First-principles data

At the GGA-PBE level, Ta2B (Cmcm) shows a computed energy band gap of 0.00 eV. Measurements on Ta2B (C16 (Al2Cu type), I4/mcm) find a band gap of 0 eV (a metal, no gap).
At the r²SCAN+U level, cubic RbFePdF₆ (F4̄3m) shows a computed energy band gap of 2.13 eV.
At the HSE level, trigonal KBF₄ (P3̄m1) shows a computed energy band gap of 10.28 eV.
At the DD-RSH-CAM level, rhombohedral Li₂BeH₄ (R3̄) shows a computed energy band gap of 8.17 eV.
At the HSE level, triclinic Sc₂Hf₅O₁₃ (P1) shows a computed energy band gap of 6.06 eV.
According to HSE, orthorhombic BaSi2 (Pnma) has a computed energy band gap of 1.28 eV. Experimentally, it has a band gap of 1.3 eV (orthorhombic, BaSi2 type, 300 K, indirect; one of two listed values).
At the r²SCAN+rVV10 level, Li3Pd4In4 (P3m1) shows a computed energy band gap of 0.00 eV.
At the HSE level, Li2MnF5 (C2/c) shows a computed energy band gap of 4.23 eV.